Simulation summary

Crystal & Symmetry & System & expt. & Theory & Remark & Result \\
\hline
NiCuTe$_4$ & No. 10 & - & - & MACE-MPA-0 (machine-learned potential) & - & volume 24 Å³/atom \\
Co$_2$WSi$_2$ & No. 139 & - & - & r2SCAN-L & doubtful: it includes the strain energy of another functional's geometry & energy of formation -0.1 eV/atom \\
ordered In$_{0.25}$Al$_{0.75}$As$_{0.125}$Sb$_{0.875}$ & No. 156 & point defect $\mathrm{Sb_{In}}$[0] (next to 3 As and 1 Sb), periodic cell with 48 atoms & - & r2SCAN+D3(BJ)-ATM & - & calculated widest gap near the Fermi level 0.698 eV; calculated gap between filled and empty levels 0.698 eV \\
NbMo$_3$Se$_4$Te$_4$ & No. 156 & point defect $\mathrm{I_{Te}}$ (site 2 of 4), 25% I doping & - & r2SCAN & doubtful: the average over energy may be far from the value at the Fermi level itself, and can even change the other way & density of states within about 0.4 eV of the Fermi level 0.195 states/eV per atom \\
FeSbSe (010) surface & No. 14 & 12.1 Å thick film & - & r2SCAN+rVV10 & - & surface energy 1.2 J/m2 \\
ZnPbTi$_4$N$_2$ & No. 187 & point defect $\mathrm{O_{N}}$, 12.5% O doping & - & r2SCAN+rVV10 & - & density of states within about 0.4 eV of the Fermi level 0.562 states/eV per atom \\
Ga3Al2P2Sb3 & Cm & (010) surface, 6.2 Å film & - & HSE06 & - & electron affinity 4.6 eV \\
Ca$_6$Al$_2$O & No. 12 & point defect $\mathrm{V_{Al}}$[0], 36-atom cell, chemical potentials of the pure elements & - & HSE06 & doubtful: it includes the strain energy of another functional's geometry & defect formation energy 1.0 eV \\
copper germanide (Cu$_3$Ge) & No. 139 & (100) surface plane, 11.0 Å thick film & Cu3Ge (ε1, orthorhombic, Pmmn): work function 4.47 eV (film, epitaxial on c-plane sapphire, average, calibrated against HOPG, KPFM) & PBEsol & - & work function 4.7 eV \\
W2MoSe2Te4 & P3m1 & neutral Mo vacancy, 36-atom cell & - & r2SCAN+rVV10 & - & calculated gap between filled and empty levels 0.000 eV \\
MnCoGa (110) surface & No. 107 & 6.3 Å thick film & - & PBEsol & - & density of states within about 0.2 eV of the Fermi level 0.813 states/eV per atom; spin polarisation near the Fermi level 24.10 %; largest spin moment on one atom 3.203 μB \\
Mg$_3$Pt$_2$Au & No. 123 & point defect $\mathrm{Mg_{Au}}$[0], 54-atom cell, chemical potentials of the pure elements & - & rMS-RPBEl & doubtful: it includes the strain energy of another functional's geometry & defect formation energy 0.9 eV \\
La$_2$Ni$_2$Ga (100) surface & No. 65 & 7.9 Å thick film & - & PBEsol & - & surface energy 1.2 J/m2 \\
MnAu$_{12}$Ag$_3$ & No. 123 & point defect $\mathrm{Mn_{Au}}$[0] (site 3 of 5), 32-atom cell, chemical potentials of the pure elements & - & r2SCAN & - & defect formation energy -0.5 eV \\
MnP-type platinum monogermanide (110) surface & No. 62 & 9.4 Å thick film & - & HSE06 & doubtful: it includes the strain energy of another functional's geometry & surface energy 1.4 J/m2 \\
Cs3KSc2In2O8 & C2/m & - & - & HSE06 & - & density 5.721 g/cm³; mean distance to the nearest neighbour 2.382 Å; lattice constant a 11.62 Å; lattice constant b 6.680 Å; lattice constant c 7.649 Å; β of the conventional cell 120.1 ° \\
Y$_2$RuIn$_3$ (10$\bar{1}$0) surface & No. 194 & 5.0 Å thick film & - & r2SCAN & - & mean distance to the nearest neighbour 2.985 Å; distance between the film's outermost nuclei 3.718 Å; shortest distance between two atoms 2.826 Å \\
SeO2 & Pmc21 & - & - & HSE06+D3(BJ) & - & calculated widest gap near the Fermi level 4.780 eV; calculated gap between filled and empty levels 4.780 eV \\
W$_2$MoVTe$_8$ & No. 156 & point defect $\mathrm{Vac_{Te}}$[0] (site 2 of 8), periodic cell with 36 atoms & - & PBEsol+DMFT & - & largest lasting moment of a d shell in the paramagnet 1.397 μB; largest instantaneous moment of a d shell 2.270 μB \\
Ti$_3$InN & No. 65 & point defect $\mathrm{B_{N}}$, 1/6 substitution & - & vdW-DF2 & doubtful: it includes the strain energy of another functional's geometry & substitution energy 2.6 eV \\
Sc$_2$Ir$_5$P$_2$ & No. 123 & point defect $\mathrm{Pt_{Ir}}$ (14-fold site), 1/20 substitution & - & HSE06 & - & density of states within about 0.4 eV of the Fermi level 0.228 states/eV per atom \\
SrCoNiP$_2$ & No. 119 & - & - & HSEsol & - & net moment 0.4 μB/atom \\
Zr$_5$Sb$_3$P & No. 193 & point defect $\mathrm{V_{P}}$[0], 36-atom cell, chemical potentials of the pure elements & - & mBEEF & doubtful: it includes the strain energy of another functional's geometry & defect formation energy 1.5 eV \\
Hf$_2$NiZnN (100) surface & No. 129 & 11.9 Å thick film & - & SevenNet-0 (machine-learned potential) & - & surface energy 1.1 J/m2 \\
YGe$_3$ (110) surface & No. 63 & 11.8 Å thick film & - & HISS & - & calculated band gap 0.0 eV \\
InAl$_2$NP$_2$ & No. 119 & point defect $\mathrm{V_{N}}$[0], periodic cell with 30 atoms & - & DSH & doubtful & net spin moment of the cell 0.250 μB; largest spin moment on one atom 0.011 μB \\
SrBe$_2$N$_2$ (100) surface & No. 140 & 5.6 Å thick film & - & TASK & - & electron affinity 1.3 eV \\
Sc$_2$HfIn$_3$ & No. 123 & - & - & r2SCAN & - & density of states within about 0.2 eV of the Fermi level 0.864 states/eV per atom \\
InAl2N3 & Cc & - & - & HSE06 & - & lattice constant a 5.580 Å; lattice constant b 9.709 Å; lattice constant c 5.549 Å; density 4.924 g/cm³; mean distance to the nearest neighbour 1.925 Å; β of the conventional cell 108.9 ° \\
6R-TaS2 & R3m & - & - & HSE06+D3(BJ) & - & density of states within about 0.4 eV of the Fermi level 0.442 states/eV per atom \\
In$_5$Ga$_2$As$_7$ & No. 1 & point defect $\mathrm{Ga_{In}}$[0] (site 5 of 5), periodic cell with 28 atoms & - & HISS & - & calculated widest gap near the Fermi level 0.799 eV; calculated gap between filled and empty levels 0.799 eV \\
TaNi$_6$Cu$_5$ & No. 10 & - & - & HSE06 & - & calculated band gap 0.0 eV \\